First-principles data

uncharged aqueous species [Hf(C4H2O4)(OH)2(H2O)5], dodecahedral, singlet, ligand bound by 1 carboxyl O; ligand, in any protonation state: maleate by B3LYP-D4/C-PCM with no outer waters → Hf–O(carboxyl) bond length 2.150 Å, min. bond length (Hf-OH) 2.030 Å, largest Hf–O(hydroxido) bond distance 2.039 Å, distance from Hf to the nearest coordinated water oxygen 2.308 Å, longest Hf–OH2 bond length 2.425 Å